DFT results

Compound	Space group	System	Functional	Result
Ca2ZnO3	Immm, no. 71	+2.4% isotropic strain within the (001) plane	DFT (PBE)	longest center-to-vertex distance in the O coordination polyhedron 2.439 Å; strain component in the direction normal to (001) -1.355 %
MgSn2O5	Cmcm, no. 63	under uniaxial strain of +1% in the [010] direction	DFT (PBEsol)	longest center-to-vertex distance in the O coordination polyhedron 2.244 Å; average transverse strain -0.287 %
monoclinic ZrO2	P21/c	+1% uniaxial strain along [010]	DFT (PBEsol)	longest center-to-vertex distance in the O coordination polyhedron 2.255 Å; average transverse strain -0.481 %
Mo2TaNbO8	Cmm2, no. 35	-	DFT-LDA	longest center-to-vertex distance in the O coordination polyhedron 2.074 Å
TiO2-II	Pbcn	-1% uniaxial strain along [001]	DFT-LDA	longest center-to-vertex distance in the O coordination polyhedron 2.061 Å; average transverse strain 0.331 %
MgCdZn2O4	Amm2, no. 38	-2.4% isotropic strain within the (001) plane	DFT (PBE)	longest center-to-vertex distance in the O coordination polyhedron 2.240 Å; strain component in the direction normal to (001) 2.376 %
InGaAl2O6	Cm, no. 8	+3% isotropic strain within the (100) plane	DFT (PBE)	longest center-to-vertex distance in the O coordination polyhedron 2.274 Å; strain component in the direction normal to (100) -3.544 %
SiO2 (silica)	Pna21, no. 33	under uniaxial strain of +1.2% in the [010] direction	DFT (PBEsol)	longest center-to-vertex distance in the O coordination polyhedron 1.621 Å; average transverse strain 0.049 %
kyanite (Al2SiO5)	P-1, no. 2	-	DFT (PBE)	longest center-to-vertex distance in the O coordination polyhedron 2.021 Å
Ga3AlO6	Cm	+3% biaxial strain in the (001) plane	DFT (PBEsol)	longest center-to-vertex distance in the O coordination polyhedron 2.108 Å; strain component in the direction normal to (001) -1.679 %
Cu2GaAlO4	P2/m	at 7.5 GPa	DFT (PBE)	longest center-to-vertex distance in the O coordination polyhedron 1.994 Å; ΔV/V -4.429 %
HfZr3O8	C2/m	-1.5% uniaxial strain along [010]	DFT (PBEsol)	longest center-to-vertex distance in the O coordination polyhedron 2.104 Å; average transverse strain 0.511 %
GeSi2O6	C2, no. 5	+3% isotropic strain within the (001) plane	DFT (PBEsol)	longest center-to-vertex distance in the O coordination polyhedron 1.743 Å; strain component in the direction normal to (001) -1.005 %
TiVO4	Cmmm, no. 65	+1% isotropic strain within the (001) plane	DFT (PBE)	longest center-to-vertex distance in the O coordination polyhedron 2.047 Å; strain component in the direction normal to (001) -0.568 %
W2MoO9	Cmmm, no. 65	-4.5% isotropic strain within the (010) plane	DFT (PBEsol)	longest center-to-vertex distance in the O coordination polyhedron 1.911 Å; strain component in the direction normal to (010) 1.526 %
CdZn6O7	Imm2, no. 44	+1.6% isotropic strain within the (010) plane	DFT (PBEsol)	longest center-to-vertex distance in the O coordination polyhedron 2.190 Å; strain component in the direction normal to (010) -1.604 %
PbGeO3 (lead metagermanate)	Cm, no. 8	under uniaxial strain of +2% in the [100] direction	DFT-LDA	longest center-to-vertex distance in the O coordination polyhedron 2.160 Å; average transverse strain -0.162 %
SnGeSi2O8	Immm, no. 71	at 3 gigapascals	DFT (PBEsol)	longest center-to-vertex distance in the O coordination polyhedron 1.997 Å; ΔV/V -1.187 %
HfZr2O6	Immm	at 8 GPa	DFT (PBEsol)	longest center-to-vertex distance in the O coordination polyhedron 2.174 Å; ΔV/V -2.850 %
MgAl2O4	Imma	+2.4% biaxial strain in the (010) plane	DFT (PBE)	longest center-to-vertex distance in the O coordination polyhedron 2.111 Å; strain component in the direction normal to (010) -1.175 %
Hf2TiWO8	Pmmm, no. 47	under uniaxial strain of +0.8% in the [100] direction	DFT (PBEsol)	longest center-to-vertex distance in the O coordination polyhedron 2.086 Å; average transverse strain -0.260 %
LiGeNbO5	Pnma	-1% uniaxial strain along [100]	DFT (PBE)	longest center-to-vertex distance in the O coordination polyhedron 1.905 Å; average transverse strain 0.260 %
YNbO4 (yttrium niobate)	P2/c, no. 13	+0.75% isotropic strain within the (010) plane	DFT (PBE)	longest center-to-vertex distance in the O coordination polyhedron 1.982 Å; strain component in the direction normal to (010) -0.756 %
M'-YTaO4	P2/c	-2% uniaxial strain along [010]	DFT (PBE)	longest center-to-vertex distance in the O coordination polyhedron 1.999 Å; average transverse strain 0.438 %